First-principles data

With harmonic transition-state theory on r²SCAN+rVV10//rev-vdW-DF2, we obtain for the dissociation of adsorbed CH$_{3}$NCH$_{2}$ into adsorbed CH$_{3}$NCH and H on Mo(111) (remark: the same calculation in rev-vdW-DF2 missed its lab check on barriers) a log10 of the forward rate constant in s⁻¹ at 200 °C of 9.0, a log10 of the forward rate constant in s⁻¹ at 300 °C of 9.8, a log10 of the forward rate constant in s⁻¹ at 400 °C of 10.3, a log10 of the reverse rate constant in s⁻¹ at 300 °C, per site at unit coverages of 6.0 and a base-10 logarithm of the reactive sticking coefficient at 300 °C of 0.0.
With harmonic transition-state theory on RPBE//rev-vdW-DF2, we obtain for the reaction of adsorbed NH$_{3}$ with adsorbed Cl to give adsorbed NH$_{2}$ and HCl on silicon-terminated PtSi(011) (lattice constants b < a < c) a log10(k$_{f}$/s⁻¹) at 200 °C, per site at unit coverages of 2.0, a log10(k$_{f}$/s⁻¹) at 300 °C, per site at unit coverages of 4.2, a log10(k$_{f}$/s⁻¹) at 400 °C, per site at unit coverages of 5.8 and a log10 of the reverse rate constant in s⁻¹ at 300 °C, per site at unit coverages of 12.4.
With harmonic transition-state theory on optB88-vdW//rev-vdW-DF2, we obtain for the reaction Ru(cymene)(tmm)* + O* → Ru(tmm)* + cyclo[C(CH(CH3)2)CH(O)CHC(CH3)CHCH]* on Ru(0001) (cymene: p-cymene, tmm: trimethylenemethane) (remark: the same calculation in rev-vdW-DF2 missed its lab check on barriers; the path may rise further; only an estimate, as no saddle converged) a log10(k$_{f}$/s⁻¹) at 200 °C, per site at unit coverages of -8.9, a log10(k$_{f}$/s⁻¹) at 300 °C, per site at unit coverages of -4.9, a log10(k$_{f}$/s⁻¹) at 400 °C, per site at unit coverages of -2.0 and a log10 of the reverse rate constant in s⁻¹ at 300 °C, per site at unit coverages of -15.7.
Calculations on the reaction Ir(Cp)* + O* → Ir* + cyclo[CH(O)CHCHCHCH]* on Ir(211) with harmonic transition-state theory on r²SCAN+rVV10//rev-vdW-DF2 (remark: the same calculation in rev-vdW-DF2 missed its lab check on barriers; the saddle is only one stage's, and another may be higher; a much lower path may exist; DFT didn't follow the whole path) yield a log10(k$_{f}$/s⁻¹) at 200 °C, per site at unit coverages of -13.2, a log10(k$_{f}$/s⁻¹) at 300 °C, per site at unit coverages of -8.7, a log10(k$_{f}$/s⁻¹) at 400 °C, per site at unit coverages of -5.5 and a log10 of the reverse rate constant in s⁻¹ at 300 °C, per site at unit coverages of 0.2.
Calculations on the reaction TiBr4* + AlCl2* → AlBrCl2* + TiBr3* on Al-terminated Al3Ti(110) with harmonic transition-state theory on r²SCAN+rVV10//rev-vdW-DF2 (remark: the same calculation in rev-vdW-DF2 missed its lab check on barriers; may include the slab's own magnetism; the program warned about an electronic state) yield a log10(k$_{f}$/s⁻¹) at 200 °C, per site at unit coverages of 9.9, a log10(k$_{f}$/s⁻¹) at 300 °C, per site at unit coverages of 10.3, a log10(k$_{f}$/s⁻¹) at 400 °C, per site at unit coverages of 10.6 and a log10 of the reverse rate constant in s⁻¹ at 300 °C, per site at unit coverages of 9.9.
With harmonic transition-state theory on rev-vdW-DF2, we obtain for the reaction Mo(OH)* → Mo* + OH* on Mo/Si-terminated tetragonal MoSi2(110) (remark: this method missed its lab check on barriers) a log10 of the forward rate constant in s⁻¹ at 200 °C of 2.5, a log10 of the forward rate constant in s⁻¹ at 300 °C of 4.1, a log10 of the forward rate constant in s⁻¹ at 400 °C of 5.3 and a log10 of the reverse rate constant in s⁻¹ at 300 °C, per site at unit coverages of 10.9.
With harmonic transition-state theory on optB88-vdW//rev-vdW-DF2, we obtain for the reaction Mo(CO)4* → Mo(CO)3* + CO* on Si-terminated Mo3Si(110) (remark: the same calculation in rev-vdW-DF2 missed its lab check on barriers; no saddle, as the path falls straight to the products) a log10 of the forward rate constant in s⁻¹ at 200 °C of 8.1, a log10 of the forward rate constant in s⁻¹ at 300 °C of 8.8, a log10 of the forward rate constant in s⁻¹ at 400 °C of 9.3 and a log10 of the reverse rate constant in s⁻¹ at 300 °C, per site at unit coverages of 2.1.
With harmonic transition-state theory on rev-vdW-DF2, we obtain for Rh–CH$_{3}$NC(CH$_{3}$)NCH$_{2}$ bond cleavage in adsorbed Rh(CH$_{3}$NC(CH$_{3}$)NCH$_{2}$) on Rh(111), with both fragments staying adsorbed (remark: this method missed its lab check on barriers) a log10 of the forward rate constant in s⁻¹ at 200 °C of 10.0, a log10 of the forward rate constant in s⁻¹ at 300 °C of 10.6, a log10 of the forward rate constant in s⁻¹ at 400 °C of 11.0 and a log10 of the reverse rate constant in s⁻¹ at 300 °C, per site at unit coverages of 9.8.